Calculated properties

MgCu<sub>2</sub>GeSe<sub>4</sub> (100) surface (space group I-42m, tetragonal), film thickness 5.7 Å by PBEsol+D3 → ionization energy 5.39 eV
In<sub>2</sub>GaAsSb<sub>2</sub> (100) surface (space group I-4m2, tetragonal), film thickness 11.0 Å by HISS+SOC → ionization energy 4.98 eV
RbScO<sub>2</sub>, slab cut parallel to the (110) plane, about 10 Å thick, orientation given in the ordered crystal's axes, with cesium in place of the outermost rubidium by HISS → ionization energy 5.41 eV
Sr<sub>2</sub>ZnPBi (010) surface (space group P2<sub>1</sub>/m, monoclinic), film thickness 8.9 Å by HSE06 → ionization energy 4.30 eV